Computed values

La2PdZn3Al4 intermetallic [P-4m2, no. 115]; r2SCAN meta-GGA; enthalpy of formation: -0.57 eV atom⁻¹
aluminum niobium vanadium oxide (AlNbVO6) [P42nm, no. 102]; r2SCAN+U; enthalpy of formation: -2.91 eV atom⁻¹
praseodymium aluminum silicide (Pr3Al4Si6) [P-3m1, no. 164]; r2SCAN meta-GGA; enthalpy of formation: -0.49 eV atom⁻¹
NbO2F [Ima2]; r2SCAN meta-GGA; enthalpy of formation: -3.06 eV atom⁻¹
nickel tin selenide (Ni2SnSe3) [P-3m1, no. 164]; r2SCAN meta-GGA; enthalpy of formation: -0.35 eV atom⁻¹
rubidium copper americium sulfide (RbCuAm2S4) [Cmcm, no. 63]; r2SCAN meta-GGA; enthalpy of formation: -1.67 eV atom⁻¹
sodium lead lanthanum chloride (NaPb2LaCl8) [P2/m, no. 10]; r2SCAN+rVV10; enthalpy of formation: -1.96 eV atom⁻¹
Sc4Ru2RhSn intermetallic [R-3m, no. 166]; r2SCAN meta-GGA; enthalpy of formation: -0.73 eV atom⁻¹
RbSrVF6 [Imma]; r2SCAN+U; enthalpy of formation: -3.54 eV atom⁻¹
hafnium nickel palladium arsenide (Hf3Ni2Pd2As4) [Pm, no. 6]; r2SCAN meta-GGA; enthalpy of formation: -0.83 eV atom⁻¹
IrBrF2 [C2/m, no. 12]; r2SCAN+rVV10; enthalpy of formation: -1.10 eV atom⁻¹
calcium gold nitride (Ca12Au5N2) [C2/m, no. 12]; r2SCAN meta-GGA; enthalpy of formation: -0.71 eV atom⁻¹